With MS1, we obtain for monoclinic niobium tin platinum sulfide (NbSn₂PtS₈) [P2/m] a density of states N(E) averaged over approximately E_F ± 0.4 eV of 0.269 states/eV per atom. Calculations on cubic rhodium silver germanide (Rh₂AgGe) [Fm3̄m] with WC yield a density of states N(E) averaged over approximately E_F ± 0.4 eV of 0.533 states/eV per atom. With vdW-DF-cx, we obtain for tetragonal calcium rhenium oxide (Ca₃Re₂O₇) [I4/mmm] a density of states N(E) averaged over approximately E_F ± 0.4 eV of 0.377 states/eV per atom. Calculations on orthorhombic In-Pb compound In₇Pb₅ [Pmm2] ((001)-plane biaxial strain: +2.25%) with WC yield a density of states N(E) averaged over approximately E_F ± 0.4 eV of 0.492 states/eV per atom. Calculations on hexagonal titanium indium arsenide (Ti₄InAs₃) [P6₃/mmc] ((112̄0)-plane biaxial strain: +3%) with PBEsol yield a density of states N(E) averaged over approximately E_F ± 0.4 eV of 0.643 states/eV per atom, a ΔE vs. the undeformed cell of 16.23 meV per atom and an average of the two in-plane principal stresses (tension taken as positive) of 4.885 GPa. Calculations on orthorhombic PdSiTe [Pca2₁] ((100)-plane biaxial strain: +3%) with TM (remark: doubtful: the average over energy may be far from the value at the Fermi level itself, and can even change the other way) yield a density of states N(E) averaged over approximately E_F ± 0.4 eV of 0.238 states/eV per atom. With HSE06, we obtain for Ni10AlGaAs2 [I4/mmm] a density of states N(E) averaged over approximately E_F ± 0.4 eV of 0.150 states/eV per atom. Calculations on orthorhombic Ag₃TeSe₄ [Imma] with PBEsol yield a density of states N(E) averaged over approximately E_F ± 0.4 eV of 0.431 states/eV per atom and an energy relative to the C2/m ordering with 42% unlike pairs of -7.960 meV per atom. Calculations on PdPt3Si4 [P-1] with HISS yield a density of states N(E) averaged over approximately E_F ± 0.4 eV of 0.191 states/eV per atom. Calculations on W3GaC2 [P63/mmc] (at 4 GPa) with OFR2 yield a density of states N(E) averaged over approximately E_F ± 0.4 eV of 0.606 states/eV per atom. Calculations on hexagonal zirconium iron silicide (Zr₂FeSi₃) [P6₃/mmc] with r2SCAN yield a density of states N(E) averaged over approximately E_F ± 0.4 eV of 0.631 states/eV per atom. With PBEsol, we obtain for tetragonal barium bismuth nitride (Ba₆Bi₃N₂) [I4/mmm] (uniaxial [110] strain of +2%, laterally clamped) a density of states N(E) averaged over approximately E_F ± 0.4 eV of 1.149 states/eV per atom, a ΔE vs. the undeformed cell of 2.507 meV per atom and a uniaxial normal stress (compression negative) of 1.028 GPa. Calculations on Ta6WMo [Cmmm] with PBEsol yield a density of states N(E) averaged over approximately E_F ± 0.4 eV of 1.064 states/eV per atom and a ΔE relative to the I4/mmm configuration of -0.743 meV per atom. Calculations on tetragonal strontium magnesium zinc silicide (SrMgZnSi₂) [P4₂/mmc] with SCAN+rVV10 yield a density of states N(E) averaged over approximately E_F ± 0.4 eV of 0.266 states/eV per atom. With HSE06, we obtain for Co6NiTa2Ti2 [P3m1] a density of states N(E) averaged over approximately E_F ± 0.4 eV of 0.524 states/eV per atom. With r2SCAN+rVV10, we obtain for Hf5S3Se6Te [P3m1] a density of states N(E) averaged over approximately E_F ± 0.4 eV of 0.153 states/eV per atom. Calculations on trigonal titanium rhenium selenide (Ti₃ReSe₈) [P3̄m1] with LDA yield a density of states N(E) averaged over approximately E_F ± 0.4 eV of 0.625 states/eV per atom, an electron spin polarization in an energy window around E_F of 7.63 % and a max. atomic spin moment m_s of 0.443 Bohr magnetons. Calculations on trigonal MoVS₃Se [P3m1] with TM yield a density of states N(E) averaged over approximately E_F ± 0.4 eV of 0.243 states/eV per atom, an electron spin polarization in an energy window around E_F of -38.92 % and a max. atomic spin moment m_s of 0.897 Bohr magnetons. Calculations on monoclinic Sn₃MoS₆Se₂ [C2/m] (1 GPa) with PBEsol yield a density of states N(E) averaged over approximately E_F ± 0.4 eV of 0.502 states/eV per atom. With r2SCAN, we obtain for orthorhombic Ca-Ni-Cu-Ag compound Ca₂Ni₆Cu₃Ag [Imm2] (uniaxially strained by +1.5% along [001]) a density of states N(E) averaged over approximately E_F ± 0.4 eV of 0.951 states/eV per atom, a ΔE vs. the undeformed cell of 1.346 meV per atom and a uniaxial normal stress (compression negative) of 2.045 GPa. Calculations on triclinic AgSb₂F₁₂ [P1̄] ((001)-plane biaxial strain: +1.6%) with rVV10 (remark: doubtful: the average over energy may be far from the value at the Fermi level itself, and can even change the other way) yield a density of states N(E) averaged over approximately E_F ± 0.4 eV of 0.263 states/eV per atom. Calculations on C26H12Br4FeO2S12 [C2/c] with rVV10 yield a density of states N(E) averaged over approximately E_F ± 0.4 eV of 0.112 states/eV per atom, an electron spin polarization in an energy window around E_F of -41.10 % and a max. atomic spin moment m_s of 3.641 Bohr magnetons. Calculations on cubic cobalt oxide (CoO) [F4̄3m] (↑↑ spin arrangement) with r2SCAN+SOC yield a density of states N(E) averaged over approximately E_F ± 0.4 eV of 0.622 states/eV per atom, a max. atomic spin moment m_s of 2.499 Bohr magnetons and a largest orbital moment magnitude on any atom of 0.082 Bohr magnetons. In experiments on CoO (NaCl type), the ordered moment is 3.8 μB (for Co, low temperature, type 2 structure, moment 11.5 deg from [001], neutron diffraction). With r2SCAN-L, we obtain for monoclinic La-Hf-Sc compound La₆HfSc₂ [C2/m] (C2/m ordering, 33% unlike pairs) a density of states N(E) averaged over approximately E_F ± 0.4 eV of 1.470 states/eV per atom.